Calculated properties

dmap adsorbed on Ni/Si-terminated NiSi(111) precovered with 13.0 Si per nm², 1.54 nm² cell, dmap: 1-dimethylamino-2-propoxide by r2SCAN+rVV10//rev-vdW-DF2 (remark: the same calculation in rev-vdW-DF2 missed its lab check on clean surfaces; the search may have missed a lower arrangement of the layer; the clean surface's cell may differ in width) => change in E_ads with respect to the pristine surface (positive = less strongly bound) 0.48 eV
MoO2F2 adsorbed on Mo(110) precovered with 10.7 F per nm², 1.12 nm² cell by rev-vdW-DF2 (remark: this method missed its lab check on clean surfaces; the layer rearranges into a higher form than its reference, and a lower one may exist; it may split as it lands; the layer has a lower arrangement that the search missed) => change in E_ads with respect to the pristine surface (positive = less strongly bound) 0.98 eV
H2 adsorbed on Rh(111) with a precoverage of 4.0 CHC nm⁻², in-plane cell area 1.01 nm² by r2SCAN+rVV10//rev-vdW-DF2 (remark: the same calculation in rev-vdW-DF2 missed its lab check on clean surfaces; the surface itself rearranges; an adsorbed state may be short-lived; it may split as it lands; the slab's lower magnetic state isn't used) => change in E_ads with respect to the pristine surface (positive = less strongly bound) 0.20 eV
N2O on the (111) surface of iridium precovered with 7.8 chlorine atoms per nm², in-plane cell area 1.03 nm² by r2SCAN+rVV10//rev-vdW-DF2 (remark: the same calculation in rev-vdW-DF2 missed its lab check on clean surfaces; the search may have missed a lower arrangement of the layer; it binds differently on the clean surface) => change in E_ads with respect to the pristine surface (positive = less strongly bound) 0.52 eV
atomic H adsorbed on Co/Si-terminated CoSi(100) precovered with 1.9 (EtCp) per nm², in-plane cell area 1.56 nm² by r2SCAN+rVV10//rev-vdW-DF2 (remark: the same calculation in rev-vdW-DF2 missed its lab check on clean surfaces; the slab's lower magnetic state isn't used; the clean surface's cell may differ in width) => change in E_ads with respect to the pristine surface (positive = less strongly bound) -0.03 eV
OOH adsorbed on Ru(0001) with a precoverage of 5.9 C2H5 nm⁻², in-plane cell area 1.02 nm² by RPBE//rev-vdW-DF2 (remark: the same calculation in rev-vdW-DF2 missed its lab check on clean surfaces; an adsorbed state may be short-lived; a bond is so stretched that an adsorbate may be little more than its pieces; includes a transfer of charge that depends on the cell, and is probably overstated) => change in E_ads with respect to the pristine surface (positive = less strongly bound) 0.97 eV
AlH(CH3)2 adsorbed on Al-terminated γ-TiAl(110) precovered with 3.7 CH3CH(CH3)O per nm², 1.37 nm² cell by rev-vdW-DF2 (remark: this method missed its lab check on clean surfaces; an adsorbed state may be short-lived; the search may have missed a lower arrangement of the layer; it binds differently on the clean surface) => change in E_ads with respect to the pristine surface (positive = less strongly bound) 0.19 eV
SiH3N(CH3)2 on Si-terminated NbSi2(10-12) with 3.9 preadsorbed CH3O per nm², in-plane cell area 1.53 nm² by optB88-vdW//rev-vdW-DF2 (remark: the same calculation in rev-vdW-DF2 missed its lab check on clean surfaces; an adsorbed state may be short-lived; it may split as it lands) => change in E_ads with respect to the pristine surface (positive = less strongly bound) 0.32 eV
AlH(CH3)/NiAl(110) (Al/Ni termination, Cp precoverage 3.7 nm⁻²), in-plane cell area 1.64 nm² by RPBE//rev-vdW-DF2 (remark: the same calculation in rev-vdW-DF2 missed its lab check on clean surfaces; the clean surface's cell may differ in width) => change in E_ads with respect to the pristine surface (positive = less strongly bound) 0.84 eV
CoCl* on Al/Co-terminated CoAl(110) precovered with 6.6 Cl*/nm², in-plane cell area 0.91 nm² by optB88-vdW//rev-vdW-DF2 (remark: the same calculation in rev-vdW-DF2 missed its lab check on clean surfaces; the program warned about an electronic state) => change in E_ads with respect to the pristine surface (positive = less strongly bound) 0.84 eV
AlCl3 adsorbed on Al/Rh-terminated RhAl(110) precovered with 3.0 PF3 per nm², 1.01 nm² cell by RPBE//rev-vdW-DF2 (remark: the same calculation in rev-vdW-DF2 missed its lab check on clean surfaces; it may split as it lands) => change in E_ads with respect to the pristine surface (positive = less strongly bound) 0.49 eV
SiH3Cl adsorbed on Si-terminated tetragonal MoSi2(112) precovered with 3.6 (Cp) per nm², in-plane cell area 1.65 nm² by rev-vdW-DF2 (remark: this method missed its lab check on clean surfaces; the search may have missed a lower arrangement of the layer; the clean surface's cell may differ in width) => change in E_ads with respect to the pristine surface (positive = less strongly bound) 0.05 eV